## 4H-SiC (space group P6_3mc), Se substitutional on C, 4H polytype, charge +1, spin 1/2, on the hexagonal site of C, about Cs symmetry, nucleus: Se with 4 Si at 2.24 to 2.35 Å, part of the defect, 2.35 Å from the atom with the most spin
hybrid DFT (HSE06) results
remark: the isotropic part lacks core polarization; in a test radical the isotropic part was over 25% off the all-electron value
smallest-magnitude principal value of the ⁷⁷Se hyperfine tensor: 277 MHz
⁷⁷Se A-tensor principal component (middle by magnitude): 280 MHz
principal value of A(⁷⁷Se) with the largest magnitude: 299 MHz